Calculations on a surface Al atom (bonded to 3 O, and to Cl of the adsorbate; 0.4 Å above the adsorbate-free surface's top heavy atom) beside the adsorbed product of the step BCl3 → BCl2* + Cl* on bare α-Al2O3(0001) (coverage 0.73 per nm²) with PBEsol ΔSCF on r2SCAN+rVV10 geometries (remark: its lab check passed, but had no case like this; the product may have lower forms) yield an Al 2p3/2 chemical shift referenced to the substrate's own Al 2p3/2 line of 1.33 eV.

Calculations on a surface Al atom (bonded to 3 N, and to O of the adsorbate; 1.8 Å below the adsorbate-free surface's top heavy atom; one of 2 alike) beside intact adsorbed MoO2Cl2 on F/AlN(0001) at θ = 0.75 F per surface Al (at a coverage of 1.00/nm²) with r2SCAN ΔSCF on r2SCAN+rVV10 geometries (remark: its lab check passed, but had no case like this; the slab has an unscreened polarization field; the slab's own field lowers the top's lines by roughly 0.55 eV against the substrate's; a bond of the surface opens) yield an Al 2p3/2 chemical shift referenced to the substrate's own Al 2p3/2 line of 0.18 eV and an initial-state contribution to the Al 2p3/2 core-level shift relative to the substrate peak of 0.06 eV.